First-principles data

PBEsol on r2SCAN geometries gives Ru_Ti at the (111) CTB with a cation twin plane in TiN (Fm-3m) (remark: not checked against measurements) a segregation energy (on the site nearest the fault plane, negative if bound) of -0.122 eV.

ωB97M-V//ωB97X-D3(BJ) gives the gas-phase dissociation AlCl3(PMe3)⁺ → AlCl2(PMe3)⁺ + Cl (remark: not checked against measurements) a dissociation energy at 0 K of 1.81 eV.

optB88-vdW//r2SCAN+rVV10 gives MoCl5 adsorbed on a full inhibitor layer of acetylacetone (enol) (bound by Hacac + NH2* → C5H7O2* + NH3; 3.4 per nm²) on amorphous Si3N4 with 4.3 NH2 and 4.3 NH per 100 Å² of surface (supercell area of 1.16 nm²) (remark: not checked against measurements; one patch of a glass that a learned potential made; the slab has a lower form) a molecular adsorption energy (negative if bound) of -1.54 eV.

rev-vdW-DF2//r2SCAN+rVV10 predicts that the reaction SiHCl3(g) → SiHCl2* + Cl* (dissociative adsorption) at the two atoms of the upper terrace's last dimer (bare Si and bare Si) on Si(001)-(2×1) with SB steps having rebonded edges and H passivation away from the reaction site (surface supercell of 4.73 nm²) (remark: not checked against measurements; a bare dimer is flat rather than buckled in some state) has an adsorption energy before reaction (negative if bound) of -0.32 eV and a reaction energy (from the separated reactants to the product) of -2.22 eV.